1. a free-standing (011) film of 8 cation layers cut from polar orthorhombic (Pca21) ZrO2, polar axis c, with 1 × (O replaced by NH) on each face per 38 Å² cell, faces named by its polarization as cut: LDA on r2SCAN+rVV10 geometries (remark: not checked against measurements; the film left that phase as it relaxed, and what it became depends on the search; rough, as the bare film leaves this phase) total-energy change per substitution of NH for O on the bare film, with uptake of NH3 and release of H2O (negative when energetically favoured) 1.131 eV
2. a free-standing (011) film of 8 cation layers cut from polar orthorhombic (Pca21) Hf0.5Zr0.5O2, polar axis c, Hf and Zr in alternate planes, in-plane lattice relaxed, with areas as cut, with 1 × (OH⁻ added on the positive face and H⁺ added on the negative face) per 37 Å² cell: r2SCAN on r2SCAN+rVV10 geometries (remark: not checked against measurements; rough, as the bare film leaves this phase) ΔE per surface charge pair added by H2O uptake, vs. the bare slab (negative if favorable) 0.298 eV
3. free-standing (011) slab of polar orthorhombic (Pca21) HfO2 with 8 cation layers, polar axis c, with 1 HF taken up on each face per 37 Å² cell: r2SCAN on r2SCAN+rVV10 geometries (remark: not checked against measurements; includes the effect of the field from its faces' net charge; it may have no barrier to the lower form; rough, as the bare film leaves this phase; only metastable) adsorption energy per HF relative to the bare film (negative if favorable) -1.716 eV
4. a free-standing (0001) film of 4 cation layers cut from wurtzite (P63mc) ZnO, 2×2 cell, with 1 × (O²⁻ added on the positive face and O²⁻ taken off on the negative face) per 36 Å² cell: r2SCAN+rVV10 (remark: not checked against measurements; rough, as the bare film leaves this phase) energy of the modified slab minus that of the bare slab, per pair of charges added to the faces 1.650 eV
5. a free-standing (0001) film of 2 cation layers cut from wurtzite (P63mc) GaN, 2×2 cell, with 3 × (F⁻ added on the positive face and H⁺ added on the negative face) per 35 Å² cell: one-shot HSE06 on r2SCAN+rVV10 orbitals and geometries (remark: not checked against measurements; rough, as the bare film leaves this phase) ΔE per surface charge pair added by HF uptake, vs. the bare slab (negative if favorable) -1.564 eV